Calculated properties

Calculations on the intermediate in the aqueous cleavage of the Si-H bond of SiH(SiH3)(OH)-H (a cluster model of silicon) by F⁻ (3 further explicit waters, etchant at 1 mol/L, associative path; at this point: adduct) with ωB97M-V/SMD//B3LYP-D4 yield a Si–H(leaving group) Wiberg bond index of 0.90, an IAO atomic charge at the Si centre of 0.91 e, an IAO charge on the leaving H of -0.20 e and a Si-F WBO (newly formed bond) of 0.34.

Calculations on the first transition state in the aqueous cleavage of the Si-H bond of Si-H on the dimer of a nine-atom cage cut from Si(100) and capped with H (a cluster model of silicon) by F⁻ with NH4⁺ (3 further explicit waters, etchant at 1 mol/L, its parts already together, associative path; at this point: Si-F forms) with ωB97M-V/SMD//B3LYP-D4 yield a Si–H(leaving group) Wiberg bond index of 0.93, an IAO atomic charge at the Si centre of 0.26 e, an IAO charge on the leaving H of -0.11 e and a Wiberg index of the developing Si···F bond of 0.14.